r2SCAN+rVV10 predicts that YSb4Te7 (P-3m1, no. 164) has a bare Drude plasma energy of 2.24 eV, a lowest unscreened intraband plasma energy over electric-field directions of 1.35 eV, a ħω of the lowest plasmon of 16.24 eV, a solar absorptance at zero transmittance of 45 %, a T_lum (film thickness 10 nm) of 12 % and a hyperbolic bandwidth of 0.00 eV. DFT-r2SCAN predicts that La3NiSn7 (Amm2, no. 38) has a bare Drude plasma energy of 3.11 eV, a lowest unscreened intraband plasma energy over electric-field directions of 2.12 eV, a ħω of the lowest plasmon of 13.22 eV, a −ε1/ε2 at 633 nm of 0.08, a solar absorptance at zero transmittance of 38 % and a T_lum (film thickness 10 nm) of 21 %. DFT-r2SCAN predicts that V4Al2CN (P-3m1, no. 164) has a bare Drude plasma energy of 3.90 eV, a lowest unscreened intraband plasma energy over electric-field directions of 1.80 eV, a ħω of the lowest plasmon of 18.27 eV, a solar absorptance at zero transmittance of 47 %, a T_lum (film thickness 10 nm) of 25 % and a hyperbolic bandwidth of 0.00 eV. DFT-r2SCAN gives CaCu2Ga3 (P6/mmm, no. 191) a bare Drude plasma energy of 6.19 eV, a lowest unscreened intraband plasma energy over electric-field directions of 6.10 eV, a ħω of the lowest plasmon of 13.89 eV, a −ε1/ε2 at 633 nm of 0.95, a solar absorptance at zero transmittance of 33 % and a T_lum (film thickness 10 nm) of 31 %. DFT-r2SCAN gives Y3Pd3Ga (C2/m) a bare Drude plasma energy of 3.12 eV, a lowest unscreened intraband plasma energy over electric-field directions of 2.06 eV, a ħω of the lowest plasmon of 12.45 eV, a −ε1/ε2 at 633 nm of 0.39, a solar absorptance at zero transmittance of 41 % and a T_lum (film thickness 10 nm) of 35 %. DFT-r2SCAN gives CuAu12Zn3 (P4/mmm) a bare Drude plasma energy of 7.44 eV, a lowest unscreened intraband plasma energy over electric-field directions of 7.31 eV, a −ε1/ε2 at 633 nm of 3.1, a solar absorptance at zero transmittance of 22 %, a T_lum (film thickness 10 nm) of 53 % and a hyperbolic bandwidth of 0.00 eV. DFT-r2SCAN gives NbFeCoAl (F-43m, no. 216) a bare Drude plasma energy of 3.63 eV, a ħω of the lowest plasmon of 20.22 eV, a solar absorptance at zero transmittance of 47 %, a T_lum (film thickness 10 nm) of 17 % and a mean imaginary dielectric constant ε₂ due to interband transitions at wavelengths of 800 to 2500 nm of 20. DFT-r2SCAN gives Au5Sb (P-62m, no. 189) a bare Drude plasma energy of 5.93 eV, a lowest unscreened intraband plasma energy over electric-field directions of 5.48 eV, a −ε1/ε2 at 633 nm of 0.81, a solar absorptance at zero transmittance of 30 %, a T_lum (film thickness 10 nm) of 22 % and a hyperbolic bandwidth of 0.00 eV. DFT-r2SCAN predicts that Sr3Ni2Ge3 (Cmcm, no. 63) has a bare Drude plasma energy of 3.23 eV, a lowest unscreened intraband plasma energy over electric-field directions of 1.73 eV, a ħω of the lowest plasmon of 12.68 eV, a −ε1/ε2 at 633 nm of 0.15, a solar absorptance at zero transmittance of 50 % and a T_lum (film thickness 10 nm) of 45 %. DFT-r2SCAN gives Sc5Rh2Ga5 (Immm) a bare Drude plasma energy of 2.33 eV, a lowest unscreened intraband plasma energy over electric-field directions of 1.93 eV, a ħω of the lowest plasmon of 14.34 eV, a solar absorptance at zero transmittance of 46 %, a T_lum (film thickness 10 nm) of 24 % and a hyperbolic bandwidth of 0.00 eV. DFT-r2SCAN predicts that Y3Cu2Au (P4/mmm, no. 123) has a bare Drude plasma energy of 4.97 eV, a lowest unscreened intraband plasma energy over electric-field directions of 4.61 eV, a ħω of the lowest plasmon of 11.95 eV, a −ε1/ε2 at 633 nm of 0.69, a solar absorptance at zero transmittance of 38 % and a T_lum (film thickness 10 nm) of 55 %. DFT-r2SCAN gives TiCuAl (Cmcm, no. 63) a bare Drude plasma energy of 3.83 eV, a lowest unscreened intraband plasma energy over electric-field directions of 3.03 eV, a ħω of the lowest plasmon of 16.06 eV, a solar absorptance at zero transmittance of 45 %, a T_lum (film thickness 10 nm) of 25 % and a hyperbolic bandwidth of 0.00 eV. DFT-r2SCAN gives Sr2Ca (I4/mmm, no. 139) a bare Drude plasma energy of 3.37 eV, a ħω of the lowest plasmon of 4.36 eV, a transparency bandwidth above the plasmon resonance of 0.09 eV, a −ε1/ε2 at 633 nm of 1.8, a solar absorptance at zero transmittance of 29 % and a T_lum (film thickness 10 nm) of 64 %. DFT-r2SCAN predicts that Sc2MgH2 (I4/mmm) has a bare Drude plasma energy of 3.43 eV, a lowest unscreened intraband plasma energy over electric-field directions of 2.25 eV, a ħω of the lowest plasmon of 8.48 eV, a −ε1/ε2 at 633 nm of 0.35, a solar absorptance at zero transmittance of 47 % and a T_lum (film thickness 10 nm) of 32 %. DFT-r2SCAN predicts that Ni2PdZn8 (C2/m) has a bare Drude plasma energy of 6.20 eV, a lowest unscreened intraband plasma energy over electric-field directions of 5.40 eV, a ħω of the lowest plasmon of 13.56 eV, a −ε1/ε2 at 633 nm of 0.25, a solar absorptance at zero transmittance of 32 % and a T_lum (film thickness 10 nm) of 24 %. DFT-r2SCAN gives α-ZrSi (Pnma) a bare Drude plasma energy of 2.88 eV, a ħω of the lowest plasmon of 18.09 eV, a solar absorptance at zero transmittance of 46 %, a T_lum (film thickness 10 nm) of 28 %, a hyperbolic bandwidth of 0.00 eV and a mean imaginary dielectric constant ε₂ due to interband transitions at wavelengths of 800 to 2500 nm of 39.